DFT results

With r2SCAN+D4, we obtain for 3R-MoSe₂ (space group R3m, #160) a density of 6.69 g/cm³ and an energy above competing phases of -237 meV/atom. Experiment gives MoSe2 (2H, P63/mmc) a density of 6.9 g/cm³.
With r2SCAN meta-GGA, we obtain for TiH₂ (space group P6₃/mmc, #194) (nonmagnetic calculation) a density of 3.86 g/cm³, a cohesive energy of 3.57 eV/atom and a states at Fermi level of 0.238 per eV per atom. Experiment gives TiH2 (phase not stated) a density of 3.8 g/cm³ and a cohesive energy of 3.59 eV per atom.
Calculations on ZnB₂Se₄ (space group I4̄, #82) with r2SCAN meta-GGA yield a density of 5.11 g/cm³, an energy above competing phases of 55 meV/atom and a cohesive energy of 3.76 eV/atom.
Calculations on Ir₂Pt₃Al₂P (space group P4̄2m, #111) with DFT (PBE) yield a density of 14.72 g/cm³, an energy above competing phases of 194 meV/atom, a cohesive energy of 5.75 eV/atom and a states at Fermi level of 0.48 per eV per atom.
With r2SCAN meta-GGA, we obtain for Na2Hg3SnBi4 (space group Cm) a density of 8.29 g/cm³, an energy above competing phases of 90 meV/atom, a cohesive energy of 1.67 eV/atom and a states at Fermi level of 0.16 per eV per atom.
With r2SCAN meta-GGA, we obtain for Co₂Ni₂Be₃Ge (space group R3̄m, #166) a density of 7.32 g/cm³, an energy above competing phases of 31 meV/atom, a cohesive energy of 4.56 eV/atom and a states at Fermi level of 0.24 per eV per atom.
With r2SCAN+rVV10, we obtain for HfSb₂SeS₄ (space group C2/m, #12) (nonmagnetic calculation) a density of 5.39 g/cm³ and a cohesive energy of 4.24 eV/atom.
Calculations on ScTeBr (space group Pmmn, #59) with r2SCAN+D4 yield a density of 4.56 g/cm³ and an energy above competing phases of 23 meV/atom.
With r2SCAN meta-GGA, we obtain for Rh₃S₈ (space group R3̄, #148) a density of 5.11 g/cm³, an energy above competing phases of -27 meV/atom, a cohesive energy of 4.12 eV/atom and a states at Fermi level of 0.41 per eV per atom.
Calculations on YPt₂Sn (space group P6₃/mmc, #194) with r2SCAN meta-GGA yield a density of 12.31 g/cm³, an energy above competing phases of -36 meV/atom, a cohesive energy of 5.77 eV/atom and a states at Fermi level of 0.44 per eV per atom.
Calculations on K3VO4 (space group I-42m) with r2SCAN meta-GGA yield a density of 2.60 g/cm³, an energy above competing phases of 57 meV/atom and a cohesive energy of 4.64 eV/atom.
Calculations on InGaUO6 (space group P312) with r2SCAN meta-GGA yield a density of 7.90 g/cm³, an energy above competing phases of 60 meV/atom and a cohesive energy of 5.56 eV/atom.
Calculations on Ti₃TaC₂N₂ (space group R3̄m, #166) with r2SCAN+rVV10 yield a density of 7.80 g/cm³, an energy above competing phases of 20 meV/atom, a cohesive energy of 7.48 eV/atom and a states at Fermi level of 0.35 per eV per atom.
Calculations on MgP₂O₆ (space group P4₃2₁2, #96) with r2SCAN meta-GGA yield a density of 2.44 g/cm³ and a cohesive energy of 5.39 eV/atom. As measured, MgP2O6 (amorphous) has a density of 2.43 g/cm³ (melt-quenched glass).
With r2SCAN meta-GGA, we obtain for BaB3O5(OH) (space group P21) a density of 3.47 g/cm³, an energy above competing phases of 70 meV/atom and a cohesive energy of 6.18 eV/atom.
With r2SCAN meta-GGA, we obtain for Y₂AlGe₂ (space group Immm, #71) a density of 5.45 g/cm³, an energy above competing phases of 5 meV/atom, a cohesive energy of 4.74 eV/atom and a states at Fermi level of 0.50 per eV per atom.
Calculations on KClF (space group I4/mmm) with r2SCAN+rVV10 yield a density of 2.44 g/cm³, an energy above competing phases of -23 meV/atom and a cohesive energy of 3.12 eV/atom.
Calculations on SrPt₂Ge₂ (space group I4/mmm, #139) with DFT (PBE) yield a density of 10.01 g/cm³, an energy above competing phases of 53 meV/atom, a cohesive energy of 4.77 eV/atom and a states at Fermi level of 0.53 per eV per atom.
Calculations on Sb₂O₃ (space group Pmn2₁, #31) with r2SCAN+rVV10 yield a density of 5.55 g/cm³, an energy above competing phases of 24 meV/atom and a cohesive energy of 4.25 eV/atom. Experiment gives Sb2O3 (phase not stated) a cohesive energy of 4.14 eV per atom (heats of formation). Experiment gives Sb2O3 (valentinite, orthorhombic, Pccn) a density of 5.8292 g/cm³ (X-ray).
Calculations on Pb₂BiI (space group R3̄m, #166) with r2SCAN+rVV10 yield a density of 8.46 g/cm³, an energy above competing phases of 15 meV/atom, a cohesive energy of 2.79 eV/atom and a states at Fermi level of 0.02 per eV per atom.
Calculations on KAlSi₂O₆ (space group P2₁, #4) with DFT (PBEsol) yield a density of 2.41 g/cm³. Experimentally, KAlSi2O6 (leucite, I41/a) has a density of 2.5 g/cm³ (from specific gravity).
With r2SCAN meta-GGA, we obtain for CaIr₂Si₂ (space group I4/mmm, #139) a density of 9.59 g/cm³, an energy above competing phases of -115 meV/atom and a states at Fermi level of 0.25 per eV per atom.
With rev-vdW-DF2, we obtain for AuICl₄ (space group C2/m, #12) a density of 4.24 g/cm³ and an energy above competing phases of 44 meV/atom.
With r2SCAN meta-GGA, we obtain for MoRu₂Pd₂Be₃ (space group P4/mmm, #123) a density of 9.36 g/cm³, a cohesive energy of 5.08 eV/atom and a states at Fermi level of 0.53 per eV per atom.
With r2SCAN+D4, we obtain for AuBTe₂ (space group Ibam, #72) a density of 7.89 g/cm³, an energy above competing phases of 179 meV/atom and a states at Fermi level of 0.01 per eV per atom.
Calculations on (CF₄)(ClF₃) (space group Cm, #8) with rev-vdW-DF2 yield a density of 2.17 g/cm³ and an energy above competing phases of 21 meV/atom.
With r2SCAN+rVV10, we obtain for LaCuGeTe₃ (space group Cmcm, #63) a density of 6.76 g/cm³, an energy above competing phases of 85 meV/atom and a cohesive energy of 4.10 eV/atom.
With r2SCAN meta-GGA, we obtain for PbGeS₃ (space group P2₁/c, #14) a density of 4.59 g/cm³, an energy above competing phases of 15 meV/atom and a cohesive energy of 3.64 eV/atom. When it is measured, the density is 5.05 g/cm³ (monoclinic).
Calculations on La₂GeCl₂ (space group R3̄m, #166) with r2SCAN+D4 yield a density of 4.49 g/cm³ and an energy above competing phases of 13 meV/atom.
With r2SCAN meta-GGA, we obtain for CuNbO2F2 (space group Cmcm) a density of 4.93 g/cm³ and a cohesive energy of 5.41 eV/atom.
With r2SCAN meta-GGA, we obtain for AlB2-type ZrB₂ a density of 6.08 g/cm³, an energy above competing phases of -280 meV/atom and a states at Fermi level of 0.09 per eV per atom. When ZrB2 (P6/mmm) is measured, the density is 6.085 g/cm³ (theoretical density).
Calculations on Cs₂WO₄ (space group I4̄2d, #122) with r2SCAN meta-GGA yield a density of 5.37 g/cm³ and a cohesive energy of 5.25 eV/atom.